## dissociation step *CH3N(CH2)NH2 → *CH3NCH2 + *NH2 on the (110) facet of Mo
rev-vdW-DF2 results
remark: not checked against measurements
Δ_rE for separately adsorbed species: -2.33 eV

## a-SiO2 slab with 4.1 surface OH per nm², reaction O-[C4H12NSi]* + Hf(NEtMe)4 → O-Hf(NEtMe)3* + [C4H12NSi]NEtMe (Hf(NEtMe)4 = tetrakis(ethylmethylamido)hafnium) at a full inhibitor layer of bis(dimethylamino)dimethylsilane (bound by SiMe2(NMe2)2 + H* → SiC4H12N* + C2H7N; 2.1 per nm²), supercell area of 1.45 nm²
HSE06-D3(BJ)//r2SCAN+rVV10 results
remark: not checked against measurements; one patch of a glass that a learned potential made; the slab has a lower form
reaction energy from the separated reactants to the adsorbed products: 0.35 eV